{"formula": "4H-carborundum", "case": "boron substituting for silicon adjacent to magnesium substituting for silicon, 4H polytype, charge -2, spin 1/2, on the quasi-cubic site of Si and the quasi-cubic site of Si, about C1 symmetry, nucleus: C with 4 Si at 1.87 to 1.90 Å, 2.88 Å from the atom with the most spin", "xc": "DD-PBE0 on HSE06 geometries", "carbon-13 contact hyperfine coupling [MHz]": 12.0, "b(¹³C) (where A∥ = a + 2b) [MHz]": 6.48, "∫(ρ↑ − ρ↓) dV over the atom's Voronoi cell [electrons]": 0.056}
{"formula": "C", "sg": "Fd-3m", "case": "vanadium (V, which isn't a vacancy) on C's site, charge 0, spin 1/2, about D2d symmetry, nucleus: C with 3 C at 1.50 to 1.51 Å and 1 V at 1.81 Å, 1.81 Å from the atom with the most spin, mean of 4 alike", "xc": "r2SCAN on HSE06 geometries", "remark": "in a test radical the isotropic part was over 25% off the all-electron value", "carbon-13 contact hyperfine coupling [MHz]": -15.1, "b(¹³C) (where A∥ = a + 2b) [MHz]": -0.66}